Simulation summary

## CoIn2 (space group Cmc21), at 7.5 GPa
BLYP results
calculated electronic band gap: 0.00 eV

## YTaO4 (space group P21)
HSE06@PBE results
calculated electronic band gap: 5.03 eV
measured: YTaO4 (phase not stated): optical gap 5.1 eV (undoped, absorption and luminescence spectra)

## ZnMg4SeTe4 (space group Imm2)
HSE06 results
calculated electronic band gap: 2.69 eV

## Cs2PoI6 (space group Fm-3m)
rev-vdW-DF2 results
calculated electronic band gap: 1.29 eV

## Hg3PbTe4 (space group P-43m)
MN12-SX results
calculated electronic band gap: 0.40 eV

## SnGeO3 (space group P-31m)
HSE06 results
calculated electronic band gap: 2.17 eV

## V3N (space group P6322)
r2SCAN-L results
calculated electronic band gap: 0.00 eV
measured: V3N (phase not stated): band gap 0 eV (metallic, no gap)

## Cs2AgAuCl6 (space group I4/mmm), +1.6% uniaxial strain along [001]
B3LYP results
calculated electronic band gap: 1.54 eV

## Mg2ZrTiO6 (space group R3), biaxially strained by +2% in the (11-20) plane
HSE06 results
calculated electronic band gap: 5.22 eV

## Mg4CdSnS6 (space group P2/m), at the lattice parameters of Mg4CdZnS6
PBEsol results
calculated electronic band gap: 0.33 eV

## ordered GaSe0.5S0.5 (space group Cm), uniaxially strained by -3% along [100], zero transverse strain
GW (G₀W₀@PBEsol) results
remark: doubtful: the step to a band edge, which was taken from another method's bands, may not hold here
calculated electronic band gap: 1.84 eV

## Ni5Sn (space group R32), spin polarization neglected
HSE06 results
calculated electronic band gap: 0.00 eV